Calculated properties

Q: What does r2SCAN give for Cu3Ag4 (I4/mmm)?
A: The lightness in the CIE L*a*b* color space is 90, the a* value is 4, the b* coordinate in CIELAB colour space is 15 and the colour coordinate C* (CIELAB) is 15.

Q: What does r2SCAN give for CaZn17Al (No. 160)?
A: The lightness in the CIE L*a*b* color space is 91, the a* value is -1, the b* coordinate in CIELAB colour space is 0.00 and the colour coordinate C* (CIELAB) is 1.

Task: estimate the r2SCAN result for LaYRh2 (No. 123).
Answer: lightness in the CIE L*a*b* color space 73, a* value 3, b* coordinate in CIELAB colour space 0.00 and colour coordinate C* (CIELAB) 3

Q: What does r2SCAN give for Sc2Ni5AlB2 (No. 127)?
A: The lightness in the CIE L*a*b* color space is 71, the a* value is 4, the b* coordinate in CIELAB colour space is 3 and the colour coordinate C* (CIELAB) is 6.